Calculated properties

With r²SCAN, we obtain for Al4 Ni1 Pt1 Rh2 (R-3m) ([1-100]–[0001] shear strain: +3%) a density of states within about 0.2 eV of the Fermi energy of 0.517 states/eV per atom, an E_strain of 0.284 meV atom⁻¹ and a shear stress τ of 0.288 GPa.